{"formula": "LiIO3 (lithium iodate)", "sg": "P6_3, No. 173", "expt.": "density = 4.5 g/cm³ (α, hexagonal, 293 K)", "xc": "r2SCAN+D4", "mass per unit volume [g cm⁻³]": 4.63, "energy above the convex hull of competing phases [meV atom⁻¹]": -63}
{"formula": "NaIn2", "sg": "Imma, No. 74", "xc": "r²SCAN", "mass per unit volume [g cm⁻³]": 5.14, "energy above the convex hull of competing phases [meV atom⁻¹]": -10, "E_coh [eV/atom]": 2.20, "density of states at the Fermi level [per eV per atom]": 0.32}
{"formula": "CuGeI2", "sg": "P-3m1, No. 164", "xc": "r2SCAN+rVV10", "mass per unit volume [g cm⁻³]": 5.42, "energy above the convex hull of competing phases [meV atom⁻¹]": 63, "E_coh [eV/atom]": 2.94}
{"formula": "K3TcO2(CN)4", "sg": "P-1, No. 2", "xc": "r2SCAN+rVV10", "mass per unit volume [g cm⁻³]": 2.25, "E_coh [eV/atom]": 5.24}
{"formula": "PNS2", "sg": "C2, No. 5", "xc": "r2SCAN+rVV10", "mass per unit volume [g cm⁻³]": 2.39, "energy above the convex hull of competing phases [meV atom⁻¹]": 167, "E_coh [eV/atom]": 3.72}
{"formula": "RbNa4PbSb", "sg": "R3m, No. 160", "xc": "r²SCAN", "mass per unit volume [g cm⁻³]": 3.69, "energy above the convex hull of competing phases [meV atom⁻¹]": 137, "E_coh [eV/atom]": 1.80, "density of states at the Fermi level [per eV per atom]": 0.36}
{"formula": "BaSmNi2O5", "sg": "P4/mmm, No. 123", "xc": "r²SCAN", "mass per unit volume [g cm⁻³]": 7.13, "energy above the convex hull of competing phases [meV atom⁻¹]": 5, "density of states at the Fermi level [per eV per atom]": 0.11}
{"formula": "Ti2TaAgCd", "sg": "Fmm2, No. 42", "xc": "r²SCAN", "mass per unit volume [g cm⁻³]": 9.19, "energy above the convex hull of competing phases [meV atom⁻¹]": 63, "E_coh [eV/atom]": 4.25, "density of states at the Fermi level [per eV per atom]": 0.93}
{"formula": "Bi2Si2O7", "sg": "C2/m, No. 12", "xc": "BEEF-vdW", "mass per unit volume [g cm⁻³]": 6.10}
{"formula": "CsBiO2", "sg": "P-3m1, No. 164", "xc": "r²SCAN", "mass per unit volume [g cm⁻³]": 6.58, "energy above the convex hull of competing phases [meV atom⁻¹]": 51, "E_coh [eV/atom]": 3.57}
{"formula": "YBO3 (yttrium orthoborate)", "sg": "R-3c, No. 167", "xc": "r²SCAN", "mass per unit volume [g cm⁻³]": 4.13, "energy above the convex hull of competing phases [meV atom⁻¹]": 32, "E_coh [eV/atom]": 7.11}
{"formula": "Ta2MoH2", "sg": "C2/m, No. 12", "xc": "r²SCAN", "mass per unit volume [g cm⁻³]": 13.53, "E_coh [eV/atom]": 5.39, "density of states at the Fermi level [per eV per atom]": 0.25}